First-principles data

Q: What does RPBE on rescaled r²SCAN geometries give for a freestanding 3.1 nm (111) film of TiSi$_2$ in Fddd (50-atomic-layer slab, Si termination on both sides, each truncated 0.28 Å above the underlying Si layer, axes chosen so that a < b < c) (remark: not checked against measurements; partly reconstructed from the ideal cut)?
A: The energy ΔE above the bulk crystal at T = 0 K with diamond-phase Si as the reservoir for atoms in excess of stoichiometry is 0.098 eV atom⁻¹ and the excess energy per unit nominal surface area at 0 K with diamond-structure silicon as the reference for surplus atoms is 1.70 J m-2.

Q: What does optB88-vdW//rev-vdW-DF2 give for AlH2(N(CH3)2) adsorbed on Al/Cu-terminated η2-CuAl(001) (axes b < c < a) (remark: the same calculation in rev-vdW-DF2 missed its lab check)?
A: The adsorption energy (negative values indicate binding) is -2.63 eV and the formation energy w.r.t. Al(s) + CH$_4$(g) + NH$_3$(g) + H$_2$(g) is -0.48 eV.

Task: estimate the r2SCAN result for an added nitrogen atom in amorphous Ru$_{37}$Ta$_{37}$N$_{26}$ (in one cell, at the highest saddle of the easiest endless path, with nearby atoms Ta 1.93, Ru 1.98, Ta 2.12 Å away, without zero-point energy) (remark: not checked against measurements; exchange with the host's own atoms wasn't searched, and may be easier; for H in metallic glasses such barriers are mostly above the measured ones; a learned potential made the glass).
Answer: overall activation barrier per atom for permeation from N$_2$ in the gas phase 0.94 eV and energy barrier to diffusion E$_{diff}$ 2.25 eV

Q: What does HSE06 give for a nearest-neighbor $\mathrm{C_{O}}$–$\mathrm{Sc_{Hf}}$ pair in monoclinic HfO$_2$ in P2$_1$/c (charge 0, spin 1/2, on the O site with 3 Hf at a mean 2.08 Å, about C1 symmetry, nucleus: Sc with 6 O at 2.11 to 2.22 Å and 1 C at 2.29 Å, part of the defect, 2.29 Å from the atom with the most spin)?
A: The N↑ − N↓ in the atom's Voronoi cell is 0.011 electrons, the N$_s$↑ − N$_s$↓ in the atom's PAW sphere is 0.001 electrons, the integrated p spin density inside the atomic PAW sphere is 0.002 electrons and the d-projected spin magnetization within the atom's PAW sphere is 0.006 electrons.